DFT results

Task: estimate the DFT-r2SCAN result for Sr₄CN₄ (space group Pnma, No. 62).
Answer: elastic stiffness C11 123 GPa, elastic stiffness C12 33.8 GPa, elastic stiffness C13 44.6 GPa, elastic stiffness C22 108 GPa, elastic stiffness C23 31.4 GPa and elastic stiffness C33 49.8 GPa

Q: What does DFT-r2SCAN give for Sc3MoRu4 (space group R-3m)?
A: The imaginary part of the interband dielectric function at 0.5 eV is 23, the imaginary part of the interband dielectric function at 0.75 eV is 27, the imaginary part of the interband dielectric function at 1 eV is 24, the imaginary part of the interband dielectric function at 1.25 eV is 26, the imaginary part of the interband dielectric function at 1.5 eV is 40 and the imaginary part of the interband dielectric function at 2 eV is 33.

Q: What does DFT-r2SCAN give for NiAl₂ intermetallic (space group I4/mcm, No. 140)?
A: The spectral width of the hyperbolic regime is 0.00 eV and the average interband ε₂ between 800 and 2500 nm is 34.

Task: estimate the DFT-r2SCAN result for Pd2MnSi (space group Cmcm).
Answer: electric field gradient V_zz at Pd 3.89 ×10²¹ V/m², Pd quadrupolar asymmetry parameter η_Q 0.44, absolute value of the nuclear quadrupole coupling constant of palladium 62.1 MHz, highest Pd NQR frequency 18.0 MHz, electric field gradient V_zz at Mn 2.49 ×10²¹ V/m² and Mn quadrupolar asymmetry parameter η_Q 0.18

Task: estimate the DFT-r2SCAN result for La₂Ru₂Ir₃B₄ (lanthanum ruthenium iridium boride) (space group Fmmm, No. 69).
Answer: 5d-projected electron count per Ir site in the occupied bands 7.8, centroid of the occupied Ir 5d PDOS (E_F = 0) -3.54 eV, 2p-projected electron count per B site in the occupied bands 2.4 and centroid of the occupied B 2p PDOS (E_F = 0) -4.01 eV

Q: What does DFT-r2SCAN give for barium yttrium niobate (space group C2/m, No. 12)?
A: The mean net atomic charge of Ba from Bader analysis is 1.58 e, the mean net atomic charge of Y from Bader analysis is 2.21 e, the mean net atomic charge of Nb from Bader analysis is 2.87 e and the mean net atomic charge of O from Bader analysis is -1.37 e.

Q: What does r2SCAN+rVV10 give for C₂₄H₂₄N₂O₂ (space group P1̄, No. 2)?
A: The density of states effective mass for electrons is 3.1 mₑ, the conduction-band effective DOS at 300 K is 1.4e+20 cm^-3, the splitting between the lowest and second-lowest conduction bands is 0.69 eV, the m_h* is 3.5 mₑ, the m_dh* is 4.3 mₑ and the valence band effective density of states N_v at 300 K is 2.2e+20 cm^-3.

Task: estimate the DFT-r2SCAN result for Y6O5F8 (space group P1).
Answer: energy separation ΔE to the next valence band 0.19 eV

Q: What does DFT-r2SCAN give for VCrRuGe (vanadium chromium ruthenium germanide) (space group F4̄3m, No. 216)?
A: The shortest Cr–Ge bond length is 2.57 angstrom and the shortest V–Ru bond length is 2.57 angstrom.

Task: estimate the DFT-r2SCAN result for WMo2Te2Se4 (space group P3m1).
Answer: electronic band gap at the r2SCAN level without SOC 0.62 eV

Task: estimate the DFT-r2SCAN result for BaGa (space group Pnma).
Answer: electric field gradient V_zz at Ba -6.17 ×10²¹ V/m², Ba quadrupolar asymmetry parameter η_Q 0.88, absolute value of the nuclear quadrupole coupling constant of barium 35.2 MHz, highest Ba NQR frequency 19.8 MHz, electric field gradient V_zz at Ga 8.32 ×10²¹ V/m² and Ga quadrupolar asymmetry parameter η_Q 0.05

Q: What does r2SCAN+rVV10 give for Ag3ThBr2Cl6 (space group C2/m)?
A: The shortest Ag–Br bond length is 2.64 angstrom and the shortest Th–Cl bond length is 2.69 angstrom.